{"formula": "orthorhombic CdZn2Te3", "sg": "Cmc21, #36", "xc": "PET-OMat-S (machine-learned potential)", "volume [Å³/atom]": 31.6}
{"formula": "tetragonal NbMnRh6", "sg": "P4/mmm, #123", "case": "neutral Vac_Mn, 32-atom supercell, elemental reference states", "xc": "r²SCAN+rVV10", "remark": "doubtful: it includes the strain energy of another functional's geometry", "defect formation energy [eV]": 3.14}
{"formula": "diindium pentatelluride(II)", "case": "two-dimensional (2D) nanosheet, number of layers: 2", "xc": "r²SCAN+D3(BJ)", "remark": "doubtful: the cells may differ in a second way, such as a distortion that only some of them made, so their differences needn't come from the stated change", "mean electron mass [m_e]": 0.31}
{"formula": "orthorhombic Ce2Ru2Al(110) surface", "sg": "Cmce, #64", "case": "slab thickness = 10.1 Å", "xc": "r²SCAN+SOC", "remark": "doubtful: the cells may differ in a second way, such as a distortion that only some of them made, so their differences needn't come from the stated change", "density of states within about 0.2 eV of the Fermi level [states/eV per atom]": 1.322}
{"formula": "triclinic WMoS3Se", "sg": "P-1, #2", "case": "Sb_Mo, 1/4 substitution", "xc": "r²SCAN+rVV10", "calculated gap between filled and empty levels [eV]": 0.000}
{"formula": "trigonal Cr2Al", "sg": "P-3m1, #164", "xc": "r2SCAN meta-GGA", "calculated band gap [eV]": 0.00}
{"formula": "cubic Mg3CdS4", "sg": "P-43m, #215", "case": "Tl_Cd, 1/8 substitution", "xc": "r²SCAN+D3(BJ)-ATM", "substitution energy [eV]": 1.86}
{"formula": "tetragonal RhNiP", "sg": "P4/nmm, #129", "case": "Cu_Ni, 1/8 substitution", "xc": "AM05", "remark": "doubtful: it includes the strain energy of another functional's geometry", "substitution energy [eV]": 1.18}
{"formula": "orthorhombic TiTaNb6", "sg": "Amm2, #38", "xc": "DFT (PBEsol)", "density of states within about 0.4 eV of the Fermi level [states/eV per atom]": 1.418}
{"formula": "trigonal NbSn4S8Se2", "sg": "P-3m1, #164", "case": "Pb_Sn (next to 3 S and 3 Se), 1/16 substitution", "xc": "rVV10", "substitution energy [eV]": 1.15}
{"formula": "cubic Np4As3P", "sg": "Im-3m, #229", "xc": "DFT (PBEsol)", "energy of formation [eV/atom]": -0.40}
{"formula": "tetragonal Y2Zn2In", "sg": "P4/mbm, #127", "case": "neutral C_i, 30 atoms/cell", "xc": "r²SCAN+SOC", "density of states within about 0.4 eV of the Fermi level [states/eV per atom]": 0.654}
{"formula": "monoclinic KC2N2I", "sg": "C2/m, #12", "case": "neutral Vac_N, 24-atom supercell, elemental reference states", "xc": "HSE06 hybrid DFT", "remark": "doubtful: it includes the strain energy of another functional's geometry", "defect formation energy [eV]": 4.41}
{"formula": "orthorhombic CaMgGe4O10", "sg": "Pmc21, #26", "xc": "DFT (PBEsol)", "volume [Å³/atom]": 10.5}
{"formula": "Hf3ZrTiSe9Cl", "case": "sheet, close pair", "xc": "DFT (PBEsol)", "lattice constant a [Å]": 7.313, "lattice constant b [Å]": 15.90, "height between the outermost atoms [Å]": 3.330, "shortest distance between the two Cl atoms [Å]": 3.448}
{"formula": "InAl2As3", "sg": "Pmn21", "case": "(100) surface, 12.3 Å film", "xc": "r²SCAN+rVV10", "surface energy [J/m2]": 0.85}
{"formula": "tetragonal La2FeAlO6(100) surface", "sg": "I4/m, #87", "case": "slab thickness = 8.1 Å", "xc": "HISS", "remark": "not the ground state; doubtful: it includes the strain energy of another functional's geometry", "surface energy [J/m2]": 1.23}
{"formula": "hexagonal Ti4AlSiN2", "sg": "P-6m2, #187", "xc": "DFT (PBEsol)", "elastic constant C33 [GPa]": 329.3, "elastic constant C44 [GPa]": 147.6, "Poisson's ratio (Hill average)": 0.221, "longitudinal speed of sound in a polycrystal [km/s]": 8.641, "transverse speed of sound in a polycrystal [km/s]": 5.172, "elastic Debye temperature [K]": 735.2}
{"formula": "monoclinic InGa2AsSb2", "sg": "Pm, #6", "case": "neutral Vac_Ga (site 1 of 4), 24-atom supercell, elemental reference states", "xc": "AM05", "remark": "doubtful: it includes the strain energy of another functional's geometry", "defect formation energy [eV]": 1.84}
{"formula": "tetragonal Ag2Cu3", "sg": "P42/m, #84", "case": "Fe_Cu (next to 6 Ag and 6 Cu), 1/18 substitution", "xc": "DFT (PBEsol)", "substitution energy [eV]": 0.97}
{"formula": "hexagonal Ta3VN4", "sg": "P-6m2, #187", "xc": "DFT (PBEsol)", "shear modulus (Hill average) [GPa]": 251.8, "Young's modulus (Hill average) [GPa]": 610.8, "elastic constant C11 [GPa]": 655.6, "elastic constant C12 [GPa]": 205.3, "elastic constant C13 [GPa]": 154.4, "elastic constant C33 [GPa]": 861.8}
{"formula": "monoclinic Sr2Cu2HfSe5(010) surface", "sg": "C2/m, #12", "case": "slab thickness = 4.0 Å", "xc": "r2SCAN meta-GGA", "electron affinity [eV]": 2.98}
{"formula": "cubic perovskite BaMoO3", "sg": "Pm-3m, #221", "case": "Ca_Mo, 1/8 substitution", "xc": "r²SCAN+D3(BJ)", "remark": "doubtful", "substitution energy [eV]": -2.47}
{"formula": "hexagonal Au4CuSn3", "sg": "P-6m2, #187", "case": "Cd_Cu, 1/4 substitution", "xc": "MACE-MPA-0 (machine-learned potential)", "substitution energy [eV]": -0.93}